DFT results

[PBE] CSiSn (space group Cm): calculated density = 5.165 g/cc, mean NN distance = 2.095 Å, unit-cell parameter a = 12.30 Å, lattice constant b = 3.484 Å, c-axis lattice parameter = 5.190 Å, ∠(a, c) of the conventional cell = 113.3 deg
[PBEsol+D3] Cd5S2Se2Te (space group I-4m2): min. optical phonon freq. at Γ (imag. as negative) = 20.21 cm^-1
[vdW-DF-cx] AuZn2 (space group I4/mmm) (remark: without LO-TO splitting): highest-frequency Γ mode without LO–TO splitting = 228 cm^-1
[r²SCAN] O3RuTi (space group R3c): harmonic average of the effective mass of holes over crystal directions = 1.107 m_e
[RPBE] Cl3Cr, two-dimensional crystal: electron affinity (EA) = 4.99 eV
[GLLB-SC] AlGaHfMoO8 (space group Cm) (remark: doubtful): me* = 2.11 m_e
[r²SCAN] Ni3In2Sb2 (space group C2/m), +3% biaxial strain in the (001) plane: maximum first-shell bond length around nickel = 3.015 Å, lattice strain Δd/d0 of the (001) planes = -2.415 %
[PBEsol] N8TaW7 (space group Fmm2): calculated density = 16.13 g/cc, mean NN distance = 2.183 Å, unit-cell parameter a = 5.713 Å, lattice constant b = 11.51 Å, c-axis lattice parameter = 9.890 Å, average distance from the W site to its 6 nearest neighbors = 2.188 Å